Simulation summary

Calculations on an ordered monolayer of the phosphonic acid C11H23O3P (R-PO(OH)2 → RPO3H* + ½ H2, R = undec-10-enyl) on adsorbate-free Pt(111) surface (4.28 molecules/nm², 2 per cell) with r²SCAN+rVV10 on rev-vdW-DF2 geometries (remark: this kind of calculation missed its lab check; such changes were mostly too negative) yield a WF shift vs. uncoated substrate of -1.83 eV.

With rev-vdW-DF2, we obtain for an ordered monolayer of the thiol C11H25NS (R-SH → RS* + ½ H2, R = 11-aminoundecyl) on adsorbate-free Ta(110) surface (5.21 molecules/nm², 2 per cell) (remark: this kind of calculation missed its lab check; such changes were mostly too negative) a WF shift vs. uncoated substrate of -2.12 eV.

Calculations on an ordered monolayer of the carboxylic acid C13H10O2 (R-COOH → RCOO* + ½ H2, R = biphenyl-4-yl) on adsorbate-free Rh(111) surface (3.22 molecules/nm², 1 per cell) with r²SCAN+rVV10 on rev-vdW-DF2 geometries (remark: this kind of calculation missed its lab check; such changes were mostly too negative) yield a WF shift vs. uncoated substrate of -1.37 eV.

With optB88-vdW on rev-vdW-DF2 geometries, we obtain for an ordered monolayer of the phosphonic acid C6H2F5O3P (R-PO(OH)2 → RPO3H* + H*, R = pentafluorophenyl, H* on a surface anion) on α-Al2O3 (surface orientation (0001), no adsorbates) (2.56 molecules/nm², 1 per cell) (remark: this kind of calculation missed its lab check; such changes were mostly too negative; protons moved, so the layer isn't quite the equation's product; includes a rearrangement of the surface) a vacuum level shift ΔE_vac on coating, excluding band bending of 1.17 eV.